pristine Mo(110), bis(acetylacetonato)dioxomolybdenum adsorbed on a full inhibitor layer of acetylacetone (enol) (bound by Hacac → C5H7O2* + ½ H2; 3.3 per nm²), less one molecule per cell,, cell footprint 1.54 nm² by r2SCAN+rVV10 (remark: the inhibitors move aside, over an unknown barrier) → shortest oxygen–molybdenum distance, from the molecule to the surface 2.03 Å, height of the precursor Mo atom above the topmost heavy atom of the undisturbed layer -0.7 Å, Bader charge of the adsorbate -1.96 e